Computed values

| crystal | symmetry | case | method | work function [eV] |
|---|---|---|---|---|
| InZr4Te8(0001) | P-3m1 | - | DFT-r2SCAN | 4.26 |
| Lu2Pd3Ga(10-13) | P-3m1 | - | DFT-r2SCAN | 3.83 |
| V3Mn3Si2(02-21) | R32 | - | DFT-r2SCAN | 4.16 |
| Th2Pd(312) | I4/mcm | - | DFT-r2SCAN | 3.27 |
| Ta2Si(001) | I4/mcm | - | DFT-r2SCAN | 4.55 |
| Pr4N3(0001) | R-3m | - | DFT-PBEsol | 3.81 |
| Na3HgBi | P21/m | (010) surface | r²SCAN+rVV10 | 3.27 |
| YGa2(10-12) | P6/mmm | - | DFT-r2SCAN | 3.54 |
| Fe2Co3Al(110) | Cmmm | - | DFT-r2SCAN | 4.38 |
| Sc2Pt(102) | Pnma | - | DFT-r2SCAN | 3.02 |
| LiMgIn(11-20) | P6_3/mmc | - | DFT-r2SCAN | 3.86 |
| CaRhSi2(100) | Cmcm | - | DFT-r2SCAN | 3.92 |
| SiS(101) | Pnma | - | r²SCAN+rVV10 | 5.30 |
| Ba(O2)2(11-2) | C2/c | - | r²SCAN+rVV10 | 4.72 |
| YCu2Ge2(116) | I4/mmm | - | DFT-PBEsol | 4.05 |
| PrGaTe2(131) | Cmcm | - | r²SCAN+rVV10 | 3.46 |